amorphous SiO2 with 4.1 OH per 100 Å² of surface, inhibitor layer of benzoic acid (bound by PhCOOH + OH* → C7H5O2* + H2O), surface cell area 1.45 nm²; r2SCAN+rVV10 (remark: this method missed its lab check on layers' densities and losses; one patch of a glass that a learned potential made; the slab has a lower form); coverage at saturation, defined by site exhaustion or by further molecules gaining over 0.7 eV less than the first 3.4 molecules per nm²